compound  space group  system  method  remark  result
S₄VW  No. 187  +1% strain along [11̄00], no Poisson relaxation  PBE+D3(BJ)  -  density of states N(E) averaged over approximately EF ± 0.2 eV 0.301 states/eV per atom; spin polarization near the Fermi level -40.48 %; largest on-site spin moment 0.709 μB; energy relative to the unstrained structure 1.031 meV per atom; uniaxial tensile stress (negative in compression) 2.139 GPa
Co₂Fe₃  No. 139  +2.25% (001) biaxial strain  DFT (PBEsol)  doubtful  density of states N(E) averaged over approximately EF ± 0.2 eV 0.690 states/eV per atom; spin polarization near the Fermi level -57.93 %; largest on-site spin moment 2.720 μB; energy relative to the unstrained structure 9.476 meV per atom
BaTaS3  P63/mmc  on the lattice of BaVS3  DFT (PBEsol)  -  density of states N(E) averaged over approximately EF ± 0.2 eV 0.283 states/eV per atom
Au3In4Sn2  P-3m1  +0.75% uniaxial strain along [0001]  r²SCAN+SOC  -  density of states N(E) averaged over approximately EF ± 0.2 eV 0.316 states/eV per atom
FeCoNi2  Pmm2  -  optB86b-vdW  -  density of states N(E) averaged over approximately EF ± 0.2 eV 0.761 states/eV per atom; spin polarization near the Fermi level -59.28 %; largest on-site spin moment 2.773 μB
CoRuSi₄  No. 166  at p = 6 GPa  MS2  -  density of states N(E) averaged over approximately EF ± 0.2 eV 0.332 states/eV per atom
Hf₅Sc  No. 189  at p = 1 GPa  r2SCAN meta-GGA  -  density of states N(E) averaged over approximately EF ± 0.2 eV 0.610 states/eV per atom
GePbSn₂  No. 25  +3.6% shear deformation between [010] and [001]  WC  -  density of states N(E) averaged over approximately EF ± 0.2 eV 0.152 states/eV per atom; mean Fermi velocity ⟨vF⟩ 6.126 10⁵ m/s